formula	case	expt.	theory	calculated band gap Eg [eV]
laurite (RuS2)	on the r2SCAN structure	band gap 1.38 eV	B3LYP	2.15